Calculated properties

alpha′-InAg$_{3}$ (Pm$\bar{3}$m); r2SCAN meta-GGA; density of states within about 0.4 eV of the Fermi energy: 0.298 states/eV per atom
ZnWNb$_{2}$ (P4/mmm); N12; density of states within about 0.4 eV of the Fermi energy: 0.561 states/eV per atom
HfPd2Al (P63/mmc); LDA (VWN); density of states within about 0.4 eV of the Fermi energy: 0.512 states/eV per atom
RuWV$_{4}$ (P4/mmm); r2SCAN meta-GGA; density of states within about 0.4 eV of the Fermi energy: 0.684 states/eV per atom; maximum zone-centre vibrational frequency of the computational cell: 343.9 cm-1